Computed values

- Rb2LiCuCl4 (space group No. 70): DFT-PBE E_f -1.6 eV per atom
- sodium tetrahydroborate (space group No. 215): DFT-PBE E_f -0.2 eV per atom [experiment: NaBH4 (Fm-3m): formation enthalpy -45 kcal/mol (298.15 K)]
- KMnO2 (space group P21/m): r²SCANh E_f -2.0 eV per atom
- NbVO3(OH) (space group P21): r²SCAN+rVV10 E_f -2.4 eV per atom
- ZrCu2Si2 (space group No. 139): r²SCAN+rVV10 E_f -0.5 eV per atom
- Ra2CePaO6 (space group No. 12): DFT-r2SCAN E_f -3.5 eV per atom
- Na2AuBi (space group No. 63): r²SCAN+rVV10 E_f -0.4 eV per atom
- TlAgMg2F6 (space group Fm-3m): DFT-r2SCAN E_f -2.9 eV per atom
- MnFeRhCl6 (space group No. 18): r²SCAN+rVV10 E_f -1.1 eV per atom
- CsCoFeO4 (space group No. 146): r²SCAN+U E_f -1.4 eV per atom
- Cs2Pb2S3 (space group No. 199): r²SCAN+rVV10 E_f -0.9 eV per atom
- Se2Br2·H2O (space group No. 2): r²SCAN+D4 E_f -0.5 eV per atom
- NaCu3HfSe4 (space group No. 215): DFT-r2SCAN E_f -0.8 eV per atom
- layered perovskite potassium tetrafluoronickelate: DFT-r2SCAN E_f -2.7 eV per atom
- cubic hafnium dioxide: DFT-r2SCAN E_f -3.8 eV per atom [experiment: HfO2 (phase not stated): formation enthalpy -1110 kJ/mol]
- Cs4Sb2S5 (space group C2): r²SCAN+rVV10 E_f -1.1 eV per atom